DFT results

Q: What does DFT (PBEsol) give for a tetragonal Ir-Zn-Al compound Ir5ZnAl4(1 1 0) slab (P4/mmm) (8.4 Å thick film)?
A: The surface energy is 2.37 J/m2.